First-principles data

Crystal; Space group; System; Theory; Remark; Electron affinity [eV]; experimental value
HfZrSe6; -; ultrathin sheet; DFT (PBE); doubtful; 4.90; -
HfZrO4; Pc; (010) surface, 15.1 Å film; HSE06@PBE; -; 2.89; -
zinc-blende aluminum phosphide(110); -; film thickness 7.8 Å; PBE+D3; -; 4.32; -
ScSbSTe2; R3m; ultrathin sheet, 1 monolayer; optB88-vdW; doubtful; 3.45; -
In3PSb2(11-20); P3m1; film thickness 6.8 Å; PBE+D3; -; 4.29; -
Cd2ZnS3(100); I-4m2; film thickness 8.1 Å; HSEsol; -; 3.96; -
WSeTe; Pnnm; ultrathin sheet, 2 layers thick; DFT-LDA; -; 3.91; -
aluminum chloride; C2/m; ultrathin sheet, 1 monolayer; PBE+D3; -; 2.36; -
Ga2AlAsSb2(100); Imm2; film thickness 8.6 Å; DFT (r2SCAN); -; 4.14; -
wurtzite GaSb; P63mc; (11-20) surface, 12.9 Å film; DFT-LDA; -; 4.18; GaSb (cubic, F-43m): electron affinity 4.06 eV (300 K)
WMoTe4; Cm; ultrathin sheet, 1 monolayer; DFT (r2SCAN); -; 3.77; -
HfZr3O8; Immm; (001) surface, 10.4 Å film; DFT (PBE); -; 4.21; -